Mo3Al2GeSi3 (space group C2, #5)
functional: r²SCAN
resistivity times mean free path along worst axis: 30.8 ×10⁻¹⁶ Ω m²